Within r2SCAN+rVV10, Pca2₁ Hf0.5Zr0.5O2 with 12.5% Te on the cation sites (relaxed lattice parameters and positions (zero stress), one Hf14Zr14Te4O64 SQS, no configurational averaging) is found to have a mean static permittivity (at fixed strain) of 27.6, a static permittivity along the long axis a (at fixed strain) of 29.5, a static permittivity along b (at fixed strain) of 28.0 and a static permittivity along the polar axis c (at fixed strain) of 25.2. Within HSE06 on r2SCAN geometries, a Ga atom (neighbours O at 1.85, 1.91, 1.93, 1.95 and 1.96 Å; nearest metal Ga at 2.94 Å; 2.54 Å from the defect) at interstitial H (charge +1; as a hydroxyl; nearest metals Ga at 2.5 Å, Ga at 2.6 Å, In at 2.7 Å, In at 3.0 Å and In at 3.0 Å) in amorphous In-Ga oxide (In:Ga = 1:1) (remark: such values missed their lab check; a learned potential made the glass) is found to have a quadrupole coupling C_Q of ⁷¹Ga of 7.3 MHz and a field-gradient asymmetry η of 0.89. Within HSE06 ΔSCF, an O atom (bonded to 4 Al at 1.80 to 2.25 Å; 4.6 Å from the defect's centre; 1.3 Å into the amorphous Al2O3 from the interface) at an O vacancy (charge 0; 0.5 Å into the amorphous SiO2 from the interface) in a stack of amorphous Al2O3 film on amorphous SiO2 (remark: atoms' shifts narrowly missed their lab check; one small model of the interface) is found to have a core-level O 1s binding-energy shift (relative to the mean line inside the amorphous Al2O3 without the defect) of -0.01 eV. Within HISS, F interstitial in amorphous Ga2O3 (fluoride site in the -1 state, F bound to 2 Ga (1.83, 2.23 Å), E_F at the CB edge, ref. ½F2) (remark: a learned potential made the glass; not checked against measurements; one site in one model) is found to have a formation energy (charge -1) of -4.64 eV. Within DFT-LDA, Mg-doped polar orthorhombic HfO2 (Pca2₁) with Mg on 3.12% of cation sites and charge-compensating vacancies on 1.56% of O sites ((001) film, -3% biaxial strain, Hf31MgO63 SQS cell, homogeneous polarization switching via the tetragonal phase) (remark: the same calculation in r2SCAN+rVV10 missed its lab check; real films switch at far lower fields) is found to have an intrinsic coercive field from the path's steepest slope (forward) of 15.7 MV/cm and an intrinsic coercive field from the path's steepest slope (backward) of 14.4 MV/cm. Within r2SCAN-D4//PBE0-D3(BJ), the gas-phase reaction Hf(NHMe)4 → HfH(NHMe)3 + HN=CH2 (remark: not checked against measurements) is found to have a reaction enthalpy at 298 K of 209.7 kJ/mol. Within scalar-relativistic r2SCAN, a pair of neutral Cr and Re atoms in vacuum (most stable electronic state found, E = 0 for the dissociated atoms) (remark: not checked against measurements; lacks spin-orbit coupling, which matters here) is found to have an interaction energy (1 Å apart) of 124.1 eV, an interaction energy (1.1 Å apart) of 71.68 eV, an interaction energy (1.2 Å apart) of 40.55 eV, an interaction energy (1.3 Å apart) of 21.91 eV, an interaction energy (1.4 Å apart) of 11.05 eV and an interaction energy (1.5 Å apart) of 4.980 eV. Ca-W co-doped m-Hf0.5Zr0.5O2 (P21/c), 6.25 cat% Ca and 6.25 cat% W (relaxed lattice parameters and positions (zero stress), one Hf14Zr14Ca2W2O64 SQS, no configurational averaging) was studied in r2SCAN+rVV10 (remark: not checked against measurements), where its shortest edge of the pseudocubic cell equals 5.116 Å, its middle edge of the pseudocubic cell equals 5.213 Å and its longest edge of the pseudocubic cell equals 5.270 Å. Within rev-vdW-DF2//r2SCAN+rVV10, SiMe2Cl2 adsorbed on amorphous HfO2 with 6.7 OH per nm² (molecular adsorption, coverage 0.84 nm⁻²) (remark: not checked against measurements; one small patch, and a learned potential made the glass; at best metastable, as a reacted form is lower in r2SCAN+rVV10; a bond of the surface opens) is found to have an adsorption energy (negative if bound) of -0.76 eV. Within HSE, Zr on Si's site in β-Si3N4 (space group P63/m) (net spin 0 μB at charge 0 and 1 μB at charge -1) is found to have a mass-weighted displacement ΔQ between the charge states (0/-1) of 1.79 amu^½ Å and a largest displacement of an atom between the charge states (0/-1) of 0.15 Å. Within r2SCAN+rVV10, wurtzite AlN with Zn on 16.7% of the cation sites and Ti on 16.7% of the cation sites ((0001) film at -1% biaxial strain, one quasi-random Al32Zn8Ti8N48 cell) is found to have a volume per cation site of 21.53 Å³, a c/a ratio of 1.618, a mean internal parameter u of 0.3797 and a mean in-plane stress (positive if tensile) of -4.0 GPa. Within B2GP-PLYP-D3(BJ)//ωB97X-D3(BJ), gaseous MoCpH(CO)2 (name: dicarbonyl(cyclopentadienyl)hydridomolybdenum) (remark: not checked against measurements) is found to have an anion vertical detachment energy of 2.52 eV. Within r2SCAN+rVV10//rev-vdW-DF2, Al(CH3)Br_ad → Al(CH3)_ad + Br_ad on Al-terminated γ-TiAl (110) (remark: this method puts whole depositions too far uphill; the slab's lower magnetic state isn't used) is found to have a reaction energy (each species adsorbed separately) of 0.08 eV. Within B3LYP-D4/C-PCM, the second transition state in the aqueous cleavage of the Si-C bond of SiF-CH2 at a corner of the cage Si4(CH2)6, whose other corners bear H (a cluster model of SiC) by water (3 further explicit waters, in pure water, associative path; at this point: 2 H transfers) is found to have a Si-C distance (bond to the leaving group) of 1.992 Å and a magnitude of the imaginary frequency of 413 cm-1. Within r2SCAN+rVV10, O2 adsorbate on a clean NiSi(010) substrate, space group Pnma (No. 62, standard setting), b shortest (molecular adsorption, coverage 0.89 nm⁻²) (remark: the thin slab distorts; the surface is metastable, as it has a lower form; at best metastable, as a reacted form is lower in r2SCAN+rVV10) is found to have a deformation energy of the surface of 0.27 eV, a deformation energy of the adsorbate of 1.75 eV, an interaction energy of the deformed adsorbate and surface of -5.39 eV, a nonlocal dispersion term of the adsorption energy of -0.15 eV, a zero-point energy change on adsorption of 0.04 eV and a highest harmonic wavenumber of the adsorbate of 732 cm-1. cleavage of a bond to H in SiHN(C(CH3)(NCH3))(CH3)* forming SiN(C(CH3)(NCH3))(CH3)* and H* on ruthenium (10-11) was studied in r2SCAN+rVV10//rev-vdW-DF2 (remark: the same calculation in rev-vdW-DF2 missed its lab check; no saddle, as the path falls straight to the products), where its energy of the proposed path's top above the adsorbed reactant equals 0.36 eV. O interstitial in amorphous In-Ga-Zn-O (In:Ga:Zn = 10:1:1) (site with a peroxide configuration at q = 0, O–Zn = 2.00 Å and O–In = 2.14 Å on one O, O–In = 2.17 and 2.41 Å on the other, E_F at the CBM, referenced to ½O2) was studied in r²SCAN (remark: a learned potential made the glass; not checked against measurements, and a related check on crystals missed; one site in one model), where its formation energy (charge 0) equals 0.59 eV and its formation energy (charge -2) equals -0.37 eV. Within r2SCAN+rVV10, the reaction CH3* + H* → CH4(g) (recombinative desorption) at two bonded surface atoms (Ga-CH3 and N-H) on otherwise clean GaN(10-10) (1.32 nm² cell) (remark: not checked against measurements) is found to have a reaction energy (to the separated products) of 1.66 eV, a reaction energy (to the adsorbed products, before desorption) of 1.39 eV and a desorption energy of the gaseous product of 0.27 eV. Within transition-state theory on r2SCAN+rVV10, bis(ethylcyclopentadienyl)ruthenium adsorbed on a full inhibitor layer of 3-hexyne (bound by hexyne → C6H9* + ½ H2; 3.4 per nm²) on Co(0001) (clean surface) (supercell area 1.47 nm², p_gas = 10 Pa) (remark: not checked against measurements; with estimated vibrations) is found to have a log10 of the equilibrium fractional coverage by the intact molecule, ignoring reactions (250 °C) of -8.0. Within B2GP-PLYP-D3(BJ)//ωB97X-D3(BJ), the gas-phase dissociative electron attachment e⁻ + GeMe2 → GeMe + CH3⁻ (remark: not checked against measurements; a structure keeps a stray imaginary mode) is found to have a thermochemical threshold energy at 0 K of 2.73 eV. Within G0W0@r2SCAN + r2SCAN relaxation energies, the Mg(Ta) defect in B-Ta2O5 (remark: the host's gap is unsure; the carriers probably lie mostly on the host's atoms; not converged with the cell's size; not checked against measurements) is found to have a transition level above valence band (+1/0) of 1.63 eV. Nb(110) with one top-layer Nb atom replaced by Ta was studied in rev-vdW-DF2, where its height of Ta above the clean surface's top atoms equals -0.02 Å, its displacement of Ta from the lattice site equals 0.02 Å, its distance from Ta to the nearest Nb equals 2.78 Å, its Bader charge of Ta equals -0.17 e and its largest displacement of a host atom equals 0.03 Å. Within PW6B95-D3(BJ)//ωB97X-D3(BJ), the gas-phase ligand exchange Cu(iPr-amd) + AlCl3 → CuCl + Al(iPr-amd)Cl2 (iPr-amd: N,N'-diisopropylacetamidinate) (remark: not checked against measurements) is found to have a transition-state enthalpy at 298 K (relative to the separated reactants, singlet path, step 2 of 2) of -242.6 kJ/mol. the splitting of surface-bound HF into adsorbed fluorine and hydrogen atoms on Si/Ti-terminated Ti5Si3(0001) was studied in rev-vdW-DF2 (remark: not checked against measurements; the program warned about an electronic state), where its reaction energy (each species adsorbed separately) equals -3.40 eV.